Simulation summary

Calculations on a defect pair of carbon incorporated on the boron sublattice and a boron monovacancy (C_B–V_B) in hexagonal BN (at the measured lattice, charge -1, spin 1/2, about Cs symmetry, nucleus: B with 3 N at 1.40 to 1.49 Å, 3.75 Å from the atom with the most spin) with r2SCAN on HSE06 geometries yield a C_Q(¹¹B) of 3.47 MHz and a Voronoi atomic spin population ρ of 0.010 electrons.